First-principles data

When Tl(0001) on Mo2C(101) (ζ-Fe2N structure) is calculated with r2SCAN+rVV10, the work of interfacial separation per unit area is 1.75 J/m².
We ran r2SCAN + spin-orbit coupling on Cs2EuCl4 (I4/mmm, no. 139) and found that its μ_orb of Eu (spins ∥ c) is -0.003 μ_B.
We ran r2SCAN + spin-orbit coupling on Y2CoZn (P4/mmm, no. 123) and found that its anisotropy constant K is -0.059 MJ/m³ and its magnetocrystalline energy is -0.031 meV per magnetic atom.
We ran r²SCAN on Li3SmBi2S6 (C2/m, no. 12) (remark: 4f levels left out) and found that its theoretical band gap with SOC is 1.73 eV and its theoretical lowest direct bandgap including spin-orbit interaction is 2.05 eV.
We ran r²SCAN on Sc7Ir2Se2 (Imm2, no. 44) and found that its principal component of the electric field gradient at the iridium site is 34.6 ×10²¹ V/m², its η of the EFG at Ir is 0.95, its magnitude of CQ(Ir) is 682 MHz and its highest NQR transition frequency for Ir is 389 MHz.
We ran r²SCAN on Sc11Pt4Al9 (Cmmm) and found that its principal component of the electric field gradient at the platinum site is 35.1 ×10²¹ V/m² and its η of the EFG at Pt is 0.63.
When K2Tl2HgBr6 (C2/m) is calculated with r2SCAN+rVV10, the principal component of the electric field gradient at the mercury site is 3.76 ×10²¹ V/m², the η of the EFG at Hg is 0.55, the magnitude of CQ(Hg) is 35.2 MHz and the highest NQR transition frequency for Hg is 18.5 MHz.
When Li_{Mg} in Mg6SnO8 (Fm-3m, no. 225) is calculated with DD-RSH-CAM (remark: further charges may be stable; The perfect crystal gains by a distortion that a defect or a carrier set off in another calculation, so it is probably unstable at 0 K, and these numbers are for the undistorted form), the (+/0) charge transition level above the VBM is 1.62 eV and the (+/0) charge transition level below the CBM is 5.88 eV.
When HfMnAs2 (P-6m2, no. 187) is calculated with r2SCAN + spin-orbit coupling, the μ_orb of Hf (spins ∥ c) is -0.009 μ_B, the μ_orb of Mn (spins ∥ c) is 0.023 μ_B, the Hf orbital moment for magnetization along the a axis is -0.012 μ_B and the Mn orbital moment for magnetization along the a axis is 0.030 μ_B.
We ran r2SCAN with HSE06 band edges on C_{Si} in open-framework Si (Si24) (at (0, 0.03, 0.09), Wyckoff 8f, defect E_form minimized over allowed chemical potentials) and found that its formation energy at the VBM for charge state 0 is 2.17 eV and its formation energy at the VBM for charge state -1 is 3.61 eV.
We ran r2SCAN + spin-orbit coupling on TiMnNi2Pt2Al2 (P-4m2, no. 115) and found that its μ_orb of Ti (spins ∥ c) is 0.005 μ_B, its μ_orb of Mn (spins ∥ c) is 0.017 μ_B, its μ_orb of Pt (spins ∥ c) is 0.013 μ_B, its Ti orbital moment for magnetization along the a axis is 0.043 μ_B and its Mn orbital moment for magnetization along the a axis is 0.028 μ_B.
When Hf3CoRu2 (P4/mmm, no. 123) is calculated with r2SCAN + spin-orbit coupling, the anisotropy constant K is 0.58 MJ/m³ and the magnetocrystalline energy is 0.36 meV per magnetic atom.
When In9Sn2Bi (P4/mmm, no. 123) is calculated with r²SCAN, the ΔE_hull is 87 meV per atom.
We ran r²SCAN on CsPt(SO4)2 (P-1, no. 2) (temp. 300 K) and found that its median heat-carrier lifetime in the most thermally conductive direction is 2.8 ps.
We ran r²SCAN on MgAuZn (I4mm) and found that its principal component of the electric field gradient at the gold site is -15.7 ×10²¹ V/m² and its η of the EFG at Au is 0.00.
When Fe2CoPt4Cu (P4mm, no. 99) is calculated with r2SCAN + spin-orbit coupling, the μ_orb of Co (spins ∥ c) is 0.098 μ_B, the μ_orb of Cu (spins ∥ c) is -0.002 μ_B, the Co orbital moment for magnetization along the a axis is 0.075 μ_B and the Cu orbital moment for magnetization along the a axis is -0.013 μ_B.
When Cd2Zn2TeSe3 (C2, no. 5) is calculated with r2SCAN+rVV10, the square root of the per-axis mean-square displacement (MSD) of Cd at 298 K is 0.137 angstrom, the square root of the per-axis mean-square displacement (MSD) of Zn at 298 K is 0.126 angstrom, the square root of the per-axis mean-square displacement (MSD) of Te at 298 K is 0.114 angstrom and the square root of the per-axis mean-square displacement (MSD) of Se at 298 K is 0.113 angstrom.
We ran r2SCAN+rVV10 on BiFeO (P2/c, no. 13) and found that its D(EF) is 0.27 per eV per atom and its Sommerfeld constant without mass enhancement is 1.92 mJ/(mol K²).
We ran r2SCAN+rVV10 on Ba2HgPuS5 (Cc, no. 9) and found that its mean Ba Bader volume is 26.1 Å3, its mean Hg Bader volume is 23.8 Å3, its mean Pu Bader volume is 19.1 Å3 and its mean S Bader volume is 28.7 Å3.
We ran r²SCAN on ZrCoRuSn (F-43m, no. 216) and found that its ħω of the lowest plasmon is 16.06 eV.
When I41/amd Mo2N(001)/I41md TaP(001) is calculated with r2SCAN+rVV10 (remark: the work of separation and contact potential missed their lab checks), the interface separation energy is 2.44 J/m² and the work function of Mo2N minus that of TaP is -0.71 eV.
We ran r²SCAN on BaPt2Ge2 (C2/c, no. 15) and found that its principal component of the electric field gradient at the platinum site is -16.5 ×10²¹ V/m² and its η of the EFG at Pt is 0.97.
When Si_{V} in SrV2O6 (C2/m, no. 12) (at the allowed chemical potentials that minimize its formation energy) is calculated with r2SCAN with HSE06 band edges (remark: The perfect crystal gains by a distortion that a defect or a carrier set off in another calculation, so it is probably unstable at 0 K, and these numbers are for the undistorted form), the formation energy with the Fermi level at midgap is 1.95 eV.
When VCr2Ir5 (Immm, no. 71) is calculated with r2SCAN + spin-orbit coupling, the anisotropy constant K is 0.17 MJ/m³ and the magnetocrystalline energy is 0.057 meV per magnetic atom.
We ran r2SCAN + spin-orbit coupling on ZrTi2Zn9 (R-3m) and found that its μ_orb of Ti (spins ∥ c) is -0.016 μ_B and its Ti orbital moment for magnetization along the a axis is -0.021 μ_B.
We ran r²SCAN on NaCu3F8 (C2/m, no. 12) and found that its ΔE_hull is 0.0 meV per atom, its crystal binding energy relative to isolated atoms is 3.67 eV per atom and its mass density is 4.37 g/cm³.
When an I-42d AgInS2(101)/I-42d ZnSnAs2(101) junction, fit 2 is calculated with r2SCAN+rVV10 (remark: this method missed its lab check), the valence band offset of AgInS2 with respect to ZnSnAs2 is -0.36 eV and the conduction band offset of AgInS2 with respect to ZnSnAs2 is 0.16 eV.
When Cr4TiTe8 (P-3m1, no. 164) is calculated with r2SCAN + spin-orbit coupling, the anisotropy constant K is 0.67 MJ/m³, the magnetocrystalline energy is 0.35 meV per magnetic atom, the anisotropy field Ba is 4.1 T, the hardness parameter κ is 2.25 and the theoretical limit of the magnetic energy product (BH)_max is 33 kJ/m³.
When Cs2LiNpCl6 (Fm-3m) is calculated with r2SCAN+rVV10, the on-site magnetic moment m_Np is 3.67 μ_B.
When Mn3PSe8 (R-3m, no. 166) is calculated with r2SCAN + spin-orbit coupling, the μ_orb of Mn (spins ∥ c) is 0.031 μ_B and the Mn orbital moment for magnetization along the a axis is 0.028 μ_B.
When MnPd4 (I4/m, no. 87) is calculated with r2SCAN + spin-orbit coupling, the anisotropy constant K is 0.18 MJ/m³ and the magnetocrystalline energy is 0.085 meV per magnetic atom.
When CoPt2 (Cmcm, no. 63) is calculated with r²SCAN, the color coordinate L* is 86, the CIELAB a* is 1, the b* is 3 and the chroma (C*ab) is 3.